{"formula": "NiSi2", "sg": "Fm-3m", "case": "+0.75% biaxial strain in the (001) plane", "xc": "GFN1-xTB (tight binding)", "strain energy per atom [meV per atom]": 0.268, "mean in-plane normal stress in the tension-positive convention [GPa]": 0.272}